First-principles data

Formula, Functional, Result
"C-decorated Mo Σ5(310) grain boundary (one C in void 2, one substituting for Mo at the roomy site, 2-fold cell)", "r2SCAN (our DFT code, on a learned potential's structure, coarse mesh)", segregation energy per defect -0.328 eV
Si-doped Ir Σ11(113) GB (tight substitutional site), "r2SCAN (our DFT code, relaxing)", segregation energy per defect -0.358 eV; boundary energy 0.129 J/m²; excess volume 1.18 Å; specific resistance 1.015 fΩ m²
Σ = 11 (113) boundary in rhodium containing one B interstitial at position 1 and one H interstitial at position 2, "PET-MAD (a learned potential, grain ang: 18, relaxed ang: 13)", segregation energy per defect -0.404 eV; boundary energy -0.653 J/m²; excess volume 0.681 Å
a Σ13(510) grain boundary in W with H in hole 2 and S for its roomy atom, PET-MAD (a learned potential), segregation energy per defect -1.14 eV; excess volume 1.25 Å
"(10-13) GB in Ru with O, C and O interstitials at sites 1, 2 and 3 respectively", PET-MAD (a learned potential), segregation energy per defect -1.16 eV; boundary energy -1.88 J/m²; excess volume 1.02 Å
Σ3(112) iridium grain boundary with oxygen segregated to interstitial site 1, PET-MAD (a learned potential), segregation energy per defect -1.57 eV; boundary energy -0.542 J/m²; excess volume 0.564 Å
"(10-15) ruthenium grain boundary (form 2) containing oxygen impurities in interstitial position 1, on the spacious lattice site and on the compressed lattice site", PET-MAD (a learned potential), segregation energy per defect -1.44 eV; boundary energy -0.364 J/m²; excess volume 1.29 Å
Σ19(116) grain boundary in Cu with a vacancy at the loose site, r²SCAN, segregation energy per defect -0.177 eV; boundary energy 1.21 J/m²; excess volume 0.541 Å
Cu Σ5(210) grain boundary with C at both interstitial site 1 and the loose substitutional site plus a vacancy at the tight site, r²SCAN, segregation energy per defect -1.25 eV; boundary energy -1.87 J/m²; excess volume 1.73 Å; specific resistance 1.993 fΩ m²
a (10-15) grain boundary in Ru with C in hole 3 and S for its roomy atom and C for its tight atom, PET-MAD (a learned potential), segregation energy per defect -0.582 eV; boundary energy 0.826 J/m²; excess volume 0.945 Å
(10-14) ruthenium grain boundary with one atom removed from the large-volume site per 2-fold cell, PET-MAD (a learned potential), segregation energy per defect 0.0250 eV; boundary energy 2.19 J/m²; excess volume 0.428 Å
"Σ3 twist (110) grain boundary in Mo with S for its roomy atom, in a 2-fold cell", PET-MAD (a learned potential), segregation energy per defect -0.796 eV; boundary energy 0.35 J/m²; excess volume 0.354 Å
Ru (20-21) GB co-doped with O (interstitial position 1) and S (large-volume substitutional position), PET-MAD (a learned potential), segregation energy per defect -0.979 eV; boundary energy -0.485 J/m²; excess volume 1.00 Å
Ru(11-22) GB with S_i at site 1, PET-MAD (a learned potential), segregation energy per defect -0.38 eV; boundary energy 0.278 J/m²; excess volume 0.527 Å
Σ17(530) GB of W co-doped with F at interstitial position 1 and S at interstitial position 3 and with its compact W site vacant, "r2SCAN (VASP, on a learned potential's structure, coarse mesh)", segregation energy per defect -3.16 eV; boundary energy -0.463 J/m²
"Cl-doped Ir Σ13(510) grain boundary (configuration 2, dopants at both interstitial site 1 and the spacious substitutional site)", "PET-MAD (a learned potential, grain ang: 16, relaxed ang: 12)", segregation energy per defect -3.37 eV; excess volume 1.32 Å